Compound  Symmetry  Theory  Magnetization M [μ_B/atom]
Pd5SnAs  P4/mmm  r²SCAN  0.00
YNiSi  P63/mmc, hexagonal  r²SCAN  0.00